## CsCu<sub>2</sub>Br<sub>3</sub> (Cmcm, orthorhombic)
r²SCAN+rVV10 shifted to the HSE06 gap results
onset of direct absorption at 1 per μm: 3.48 eV
calculated onset above band gap: 0.39 eV
onset of direct absorption at 10 per μm: 5.34 eV
direct absorption at 589 nm: 0.00 per μm
efficiency of an ideal solar cell 0.5 μm thick by direct absorption: 1.8 %

## TlSmGeBr6 (P312)
r²SCAN+rVV10 shifted to the HSE06 gap results
remark: 4f levels left out
onset of direct absorption at 1 per μm: 4.19 eV
calculated onset above band gap: 0.32 eV
onset of direct absorption at 10 per μm: 4.20 eV
direct absorption at 589 nm: 0.00 per μm
efficiency of an ideal solar cell 0.5 μm thick by direct absorption: 0.0 %

## SrAgF<sub>4</sub> (I4/mcm, tetragonal)
r²SCAN shifted to the HSE06 gap results
onset of direct absorption at 1 per μm: 3.21 eV
calculated onset above band gap: 0.05 eV
onset of direct absorption at 10 per μm: 3.21 eV
direct absorption at 589 nm: 0.00 per μm
efficiency of an ideal solar cell 0.5 μm thick by direct absorption: 0.7 %

## K<sub>2</sub>CaHgBr<sub>6</sub> (R3, rhombohedral)
r²SCAN+rVV10 shifted to the HSE06 gap results
onset of direct absorption at 1 per μm: 3.50 eV
calculated onset above band gap: 0.24 eV
onset of direct absorption at 10 per μm: 3.79 eV
direct absorption at 589 nm: 0.00 per μm
efficiency of an ideal solar cell 0.5 μm thick by direct absorption: 1.2 %

## Ba<sub>2</sub>MgSe<sub>3</sub> (Pnma, orthorhombic)
r²SCAN+rVV10 shifted to the HSE06 gap results
onset of direct absorption at 1 per μm: 3.21 eV
calculated onset above band gap: 0.35 eV
onset of direct absorption at 10 per μm: 3.93 eV
direct absorption at 589 nm: 0.00 per μm
efficiency of an ideal solar cell 0.5 μm thick by direct absorption: 2.2 %

## KCrAs<sub>2</sub>O<sub>7</sub> (P-1, triclinic)
r²SCAN+U shifted to the HSE06 gap results
onset of direct absorption at 1 per μm: 5.02 eV
calculated onset above band gap: 0.14 eV
onset of direct absorption at 10 per μm: 6.25 eV
direct absorption at 589 nm: 0.00 per μm
efficiency of an ideal solar cell 0.5 μm thick by direct absorption: 0.0 %

## LuBiO<sub>3</sub> (R3c, rhombohedral)
r²SCAN shifted to the HSE06 gap results
onset of direct absorption at 1 per μm: 4.45 eV
calculated onset above band gap: 0.19 eV
onset of direct absorption at 10 per μm: 4.47 eV
direct absorption at 589 nm: 0.00 per μm
efficiency of an ideal solar cell 0.5 μm thick by direct absorption: 0.0 %

## Rb<sub>4</sub>Al<sub>2</sub>S<sub>5</sub> (Pna2<sub>1</sub>, orthorhombic)
r²SCAN+rVV10 shifted to the HSE06 gap results
onset of direct absorption at 1 per μm: 4.62 eV
calculated onset above band gap: 0.36 eV
onset of direct absorption at 10 per μm: 5.14 eV
direct absorption at 589 nm: 0.00 per μm
efficiency of an ideal solar cell 0.5 μm thick by direct absorption: 0.0 %

## KTh<sub>2</sub>V<sub>3</sub>O<sub>12</sub> (C2/c, monoclinic)
r²SCAN shifted to the HSE06 gap results
onset of direct absorption at 1 per μm: 5.00 eV
calculated onset above band gap: 0.05 eV
onset of direct absorption at 10 per μm: 5.13 eV
direct absorption at 589 nm: 0.00 per μm
efficiency of an ideal solar cell 0.5 μm thick by direct absorption: 0.0 %

## CsGaSe<sub>3</sub> (P2<sub>1</sub>/c, monoclinic)
r²SCAN+rVV10 shifted to the HSE06 gap results
onset of direct absorption at 1 per μm: 3.01 eV
calculated onset above band gap: 0.28 eV
onset of direct absorption at 10 per μm: 3.34 eV
direct absorption at 589 nm: 0.00 per μm
efficiency of an ideal solar cell 0.5 μm thick by direct absorption: 4.4 %

## Be<sub>3</sub>(AsO<sub>4</sub>)<sub>2</sub> (C2/c, monoclinic)
r²SCAN shifted to the HSE06 gap results
onset of direct absorption at 1 per μm: 6.68 eV
calculated onset above band gap: 0.25 eV
onset of direct absorption at 10 per μm: 7.29 eV
direct absorption at 589 nm: 0.00 per μm
efficiency of an ideal solar cell 0.5 μm thick by direct absorption: 0.0 %

## C<sub>8</sub>H<sub>8</sub>Ag<sub>2</sub>N<sub>6</sub>O<sub>7</sub>S (Cc, monoclinic)
r²SCAN+rVV10 shifted to the HSE06 gap results
onset of direct absorption at 1 per μm: 3.22 eV
calculated onset above band gap: 0.01 eV
onset of direct absorption at 10 per μm: 3.35 eV
direct absorption at 589 nm: 0.00 per μm
efficiency of an ideal solar cell 0.5 μm thick by direct absorption: 2.7 %